Calculated properties

Crystal, Symmetry, System, Theory, Result
Li₂PbCrO₄, #121, -, LC-ωPBE, computed band gap 7.2 eV
YRu₂Cd₃, #191, at 20 GPa, r2SCAN+D3(BJ), density of states within about 0.2 eV of the Fermi level 0.785 states/eV per atom